compound, space group, theory, cell volume per atom [Å³ per atom]
HfAlCN, "P3m1, trigonal", r2SCAN, 11.2